Calculations on Fe4IrCuGe2 in P-4m2 with PBEsol+DMFT yield a largest lasting magnetic moment of any d shell in the paramagnetic regime of 1.914 μ_B, a maximum short-time (τ = 0) d-shell moment of 2.376 μ_B and a quasiparticle mass enhancement factor m*/m_b of 3.675.